Simulation summary

- Al4 Cu1 Rh1 (space group I422): PET-OMAD-S (machine-learned potential) elastic constant C44 23.58 GPa